Computed values

- K2SrCd2O4 (space group C2/m), neutral Sr-on-Cd antisite, 27-atom cell, from the pure elements: r2SCAN defect formation enthalpy ΔHf -2.26 eV
- Fe5CoNi4 (space group P4/m), (101) surface, 8.9 Å film: r2SCAN surface energy per unit area 2.68 J/m^2
- HfSe₂ (hafnium diselenide), ultrathin sheet: vdW-DF3-opt1 calculated largest gap near EF 0.704 eV, calculated ε(lowest unoccupied) − ε(highest occupied) 0.704 eV
- SrZnGa₂Sn (space group Imm2, orthorhombic), neutral Ga vacancy (V(Ga)) (5-fold site), 25 atoms per supercell: r2SCAN+rVV10 density of states within about 0.4 eV of the Fermi energy 0.291 states/eV per atom